Ga₂O₃ in the amorphous phase, 72 Ga atoms, defect-free, melt-quenched sample 5 | DFT (r2SCAN) (remark: not checked against measurements; a learned potential made the glass) | mean initial-state Ga 1s BE shift of the 39 atoms with 4 O nearest neighbors (vs. the overall Ga mean): 0.07 eV | mean initial-state Ga 1s BE shift of the 28 atoms with 5 O nearest neighbors (vs. the overall Ga mean): -0.08 eV | mean initial-state Ga 1s BE shift of the 5 atoms with 6 O nearest neighbors (vs. the overall Ga mean): -0.08 eV
a-InGaO (In:Ga = 1:1), 36 Ga atoms, defect-free, melt-quenched sample 5 | DFT (r2SCAN) (remark: not checked against measurements; a learned potential made the glass) | mean initial-state Ga 1s BE shift of the 23 atoms with 4 O nearest neighbors (vs. the overall Ga mean): 0.00 eV | mean initial-state Ga 1s BE shift of the 11 atoms with 5 O nearest neighbors (vs. the overall Ga mean): 0.04 eV
In-Ga-Zn oxide (amorphous, 10:1:1 metal atomic ratio), 6 Ga atoms, defect-free, melt-quenched sample 7 | DFT (r2SCAN) (remark: not checked against measurements; a learned potential made the glass) | mean initial-state Ga 1s BE shift of the 4 atoms with 4 O nearest neighbors (vs. the overall Ga mean): 0.09 eV
a-InGaO (In:Ga = 3:1), 18 Ga atoms, defect-free, melt-quenched sample 8 | DFT (r2SCAN) (remark: not checked against measurements; a learned potential made the glass) | mean initial-state Ga 1s BE shift of the 8 atoms with 4 O nearest neighbors (vs. the overall Ga mean): -0.01 eV | mean initial-state Ga 1s BE shift of the 9 atoms with 5 O nearest neighbors (vs. the overall Ga mean): 0.03 eV
In-Ga-Zn oxide (amorphous, 1:2:1 metal atomic ratio), 36 Ga atoms, defect-free, melt-quenched sample 8 | DFT (r2SCAN) (remark: not checked against measurements; a learned potential made the glass) | mean initial-state Ga 1s BE shift of the 18 atoms with 4 O nearest neighbors (vs. the overall Ga mean): -0.03 eV | mean initial-state Ga 1s BE shift of the 16 atoms with 5 O nearest neighbors (vs. the overall Ga mean): 0.05 eV